DFT results

Crystal  Space group  Case  Theory  Remark  Result  measured
tetragonal IrNi  I4$_1$/amd  -  SevenNet-0 (machine-learned potential)  -  formation energy from the elements 0.01 eV atom⁻¹  -
rhombohedral Sc$_6$NbO$_{12}$  R$\bar{3}$  -  r2SCAN  -  a-axis length 9.282 Å; length of lattice vector c 8.732 Å  -
orthorhombic MgCu$_2$SiS$_4$  Pmn2$_1$  -  optB86b-vdW  -  calculated largest gap near E$_F$ 1.796 eV; calculated highest occupied to lowest unoccupied eigenvalue gap 1.796 eV  band gap 3.2 eV (orthorhombic)
AgCu9  P4/mmm  (101) surface, 7.7 Å film  HSE06  doubtful: it includes the strain energy of another functional's geometry  surface energy γ 1.39 J m⁻²  -
tetragonal PbSnSe$_2$  P4/nmm  -  r2SCAN  doubtful: the k-points may have missed a band edge, or a crossing of bands  calculated largest gap near E$_F$ 0.346 eV; calculated highest occupied to lowest unoccupied eigenvalue gap 0.346 eV  -
MoCr  Fd-3m  -  HSE06  -  calculated E$_g$ 0.00 eV  -
hexagonal Ti$_3$ZnN$_2$  P6$_3$/mmc  v$_\text{Zn}^{×}$, simulation box of 48 atoms  HSE06  -  N(E) within ~0.4 eV of E$_F$ 0.405 states/eV per atom  -
hexagonal YAuSi  P$\bar{6}$m2  -  SevenNet-0 (machine-learned potential)  -  G$_{Hill}$ 21.79 GPa; Young's modulus E in the Hill approximation 60.87 GPa; elastic stiffness constant C$_{11}$ 165.8 GPa; elastic stiffness constant C$_{12}$ 122.1 GPa; elastic stiffness constant C$_{13}$ 80.68 GPa; elastic stiffness constant C$_{33}$ 87.17 GPa  -
monoclinic Mg$_2$La$_3$Ga$_9$  C2/m  v$_\text{La}^{×}$ (next to 14 Ga and 2 Mg), simulation box of 28 atoms  r2SCAN  -  mean radial shift ⟨Δr⟩ of the defect's first neighbours (negative if inward) -0.053 Å; greatest distance moved by any host atom 0.372 Å  -
monoclinic CsHSe  P2$_1$/m  (100) facet, d$_{slab}$ = 9.5 Å  r²SCAN+SOC  -  electron affinity 1.20 eV  -
cubic LaYPdCu  F$\bar{4}$3m  Ni$_\text{Cu}$, 1 out of 8  MACE-MPA-0 (machine-learned potential)  -  energy of substitution -0.19 eV  -
rhombohedral Hf$_3$ZrCr$_2$Mn$_6$  R3m  -  r2SCAN  doubtful: it includes the strain energy of another functional's geometry  formation energy from the elements -0.09 eV atom⁻¹  -